* SiH3Cl* → SiH3* + Cl* on Si-terminated CoSi2(111) with 3.4 EtCp nm⁻² preadsorbed, supercell area of 1.49 nm²: r²SCAN+rVV10//rev-vdW-DF2 (remark: the same calculation in rev-vdW-DF2 missed its lab check on clean surfaces' barriers; the layer rearranges into a lower form than its reference; the surface itself rearranges; the layer has a lower arrangement that the search missed; no saddle, and the path may rise further) energy of the highest point on the proposed reaction path with respect to the isolated adsorbed products 2.26 eV
* splitting of surface-bound O3 into surface-bound O2 and O on the rhodium (211) surface already carrying 1.7 cyclopentadienyl ligands per square nanometer, supercell area of 1.78 nm²: RPBE//rev-vdW-DF2 (remark: it may split as it lands; the search may have missed a lower arrangement of the layer; no saddle was found on the path) energy of the highest point on the proposed reaction path with respect to the isolated adsorbed products 2.75 eV